DFT results

Calculations on the fcc Al bicrystal boundary of Σ3 asymmetric tilt type, (7 7 -11)∥(-5 -5 13), tilt axis [1-10] with DFT-r2SCAN yield a shortest Al-Al distance of 2.65 Å.
Calculations on the gas-phase dissociative electron attachment e⁻ + Mo(O)MeCl → MoMeCl + O⁻ with PBE0-D3(BJ)//ωB97X-D3(BJ) (remark: not checked against measurements) yield a thermochemical threshold energy at 0 K of 5.06 eV.
With DFT-r2SCAN, we obtain for an O vacancy (charge +1; the missing O was bonded to 3 Ga; nearest metals Ga at 1.8 Å, Ga at 2.0 Å, Ga at 2.5 Å, In at 3.4 Å and Ga at 3.9 Å) in indium gallium oxide (amorphous, 1 In per 1 Ga) (remark: not checked against measurements; a learned potential made the glass; it may ionize in a larger cell; this form is never the stable one in HSE06) a standard deviation of the whole ESR pattern from In, Ga and H hyperfine splittings of 125.1 mT, a standard deviation of the whole ESR pattern from In, Ga and H hyperfine splittings (without the nucleus that adds most) of 39.6 mT and a participation ratio of the spin (as a share of a cell of about 180 atoms) of 0.031.
Calculations on the reaction CCH2CH2C* → CCH2CHC* + H* on Ru(0001) with rev-vdW-DF2 (remark: not checked against measurements) yield a reaction energy (each species adsorbed separately) of -0.21 eV.
Calculations on a free-standing (101) slab of tetragonal (P42/nmc) ZrO2 with 6 cation layers (indexed with a = 3.6 Å, b = 3.6 Å, c = 5.2 Å, no adsorbates) with one-shot HSE06 on r²SCAN+rVV10 orbitals and geometries (remark: not checked against measurements; the k-mesh can miss a band edge) yield an ionisation energy (mean of both faces) of 7.88 eV, an electron affinity (mean of both faces) of 2.45 eV and a calculated band gap (counting any surface states) of 5.44 eV.
Calculations on an N atom (bonded to C and N, and to Mo of the surface) of intact adsorbed 1,2,4-triazole on bare Mo(110) (coverage 0.89 per nm²) with PBEsol ΔSCF on r²SCAN+rVV10 geometries (remark: not checked against measurements) yield a core-level N 1s binding-energy shift (relative to N bonded to C and N in gaseous triazole, after adding the adsorbate-free surface's work function) of -2.30 eV.
With DFT-PBEsol, we obtain for Cu randomly substituted for Al in Al2Cu [I4/mcm] (c = 6.2/100 per lattice site, or 9% relative to Al sites only) a root-mean-square displacement of the atoms from their lattice sites of 0.08 Å and a largest principal strain against the perfect crystal at equal volume (in any cell, uncertain by up to 2 points) of 2.8 %.
Calculations on the aqueous Si(OH)2F-OSiH3 + H3PO4 reaction (Si–O cleavage, SiO2 cluster model) (3 additional explicit water molecules, 1 M etchant, associative mechanism) with B3LYP-D4/C-PCM (remark: this method missed its lab check) yield a Gibbs energy rise at 25 °C (between the two points that set ωB97M-V's barrier) of 63.3 kJ/mol.
Calculations on rutile TiO2 with 2 Ti replaced by In and 2 interstitial hydrogen in a supercell of 8 formula units (lowest arrangement found, stress-free, space group Ima2, the ideal rutile cell's axes a ≤ b) with DFT-PBEsol (remark: not checked against measurements) yield a lattice constant a of 4.723 Å, a lattice constant b of 4.723 Å, a lattice constant c of 3.049 Å, a volume per formula unit of 33.96 Å³ and a largest deviation of a cell angle from 90° of 3.2 degrees.
Calculations on an iron atom occupying a titanium lattice site in anatase O2Ti [I41/amd] (charge 0, spin 2, about D2d symmetry, nucleus: Ti with 6 O at 1.88 to 2.01 Å, 3.04 Å from the atom with the most spin, mean of 4 alike) with PBEsol on HSE06 geometries (remark: hardly checked against measurements for such a metal) yield an isotropic ⁴⁷Ti hyperfine coupling a of -0.80 MHz and an axial ⁴⁷Ti hyperfine coupling b (A∥ = a + 2b) of -0.24 MHz.
With r²SCAN + Boltzmann transport, we obtain for RuAl(110) (CsCl structure type) with a single Ru atom adsorbed per surface supercell (in-plane cell area 101 Å²) (remark: this method missed its lab check on pure metals) a diffuseness 1 - p of electron scattering (share of drift momentum lost, 0 if specular) of 0.645, an added resistivity times thickness per surface of a thick film (averaged over current directions) of 7.04 μΩ cm nm, an added resistivity times thickness per surface of a thick film (current along [001]) of 3.70 μΩ cm nm, an added resistivity times thickness per surface of a thick film (current along [1-10]) of 10.38 μΩ cm nm, a diffuse-scattering cross-section per defect of 23.6 Å² and a rise in resistivity times thickness over the clean surface's, scaled to one defect per nm² of 2.57 μΩ cm nm.
With PBE0-D3(BJ) on r²SCAN+rVV10 geometries, we obtain for one NH3 molecule in amorphous SiO2 with one OH group to six Si (modelled as Si36O75H6) (remark: not checked against measurements; the glass is a bond-switching model; in some cells what the saddle joins is unconfirmed, or the barrier is only a lower bound for its path, or a lower path may be missing, or one of the path's saddles is unconfirmed, so the barrier may be too low) a barrier to permeation (highest point of the easiest path through the glass, relative to the free gas, median over 5 cells) of 0.26 eV and a barrier to diffusion (highest point of the easiest path through the glass, relative to the lowest site, median over 5 cells) of 0.99 eV.
With r²SCAN on r²SCAN+rVV10 geometries, we obtain for reacted HBr (split into Br (on Cu) and H (on Cu)) on clean Cu(111) surface (coverage 1.14 × 10¹⁴ cm⁻²) (remark: other products may be lower) a work function with the adsorbate of 4.90 eV.
Calculations on SiF3N(CH3)2 adsorbed on Si-terminated IrSi(011) (axes b < a < c) with detailed balance with unit sticking on optB88-vdW//rev-vdW-DF2 (remark: the same calculation in rev-vdW-DF2 missed its lab check on binding energies) yield a log10 of the desorption rate constant in s⁻¹ (200 °C) of 8.3, a log10 of the desorption rate constant in s⁻¹ (300 °C) of 10.0 and a log10 of the desorption rate constant in s⁻¹ (400 °C) of 11.1.
Calculations on a Zn atom (bonded to 3 O; to 4 O without the defect; 2.52 Å from the defect) at an O vacancy holding one H (charge -1; as H on metal; the missing O was bonded to 1 In, 1 Ga and 2 Zn; nearest metals Ga at 1.9 Å, Zn at 2.4 Å, Zn at 2.5 Å, In at 2.9 Å and Ga at 3.4 Å) in InGaZnO4 (amorphous, quench rate = 270 K/ps) with LAK on r²SCAN geometries (remark: such values missed their lab check; a learned potential made the glass; it may ionize in a larger cell; metals trap two of the electrons, and in HSE06 such forms are almost never as stable as charge +1) yield a quadrupole coupling C_Q of ⁶⁷Zn of 50.0 MHz.
Calculations on Al-Hf divacancy in Al3Hf [I4/mmm] (D022 structure) with r²SCAN + transition-state theory with r²SCAN vibrations (remark: this method missed its lab check on diffusion in compounds; a lower path may exist) yield a log10 of the defect's own diffusion coefficient in cm²/s at 300 °C (along c) of -22.1.